First-principles data

At the r2SCAN+rVV10 level, LiIO2F2 (Imma) (remark: with a line 89% as strong at 212 cm⁻¹) shows a strongest Raman line between 120 and 400 cm⁻¹ of 141 cm⁻¹. According to r2SCAN+rVV10, NaMgAs (P4/nmm) has a density of 2.99 g/cm³, an energy above competing phases of -96 meV/atom and a cohesive energy of 2.79 eV/atom.